Calculated properties

## IrAl₄Ge(001) [I4₁/amd, #141], outermost layer a half layer of IrGe, subsurface 4 Al
r²SCAN results
work function: 4.3 eV

## Ca₁₀Bi₄O₃(103) [I4/mmm, #139], outermost layer Bi, subsurface Ca
r2SCAN+rVV10 results
work function: 2.9 eV

## CuSn₂Sb₃(110) [Cc, #9], outermost layer a half layer of Sb, subsurface Cu
r2SCAN+rVV10 results
work function: 4.7 eV

## CrSnO4 [Cmmm], (110) surface, ending in O over Cr
r²SCAN results
work function: 6.4 eV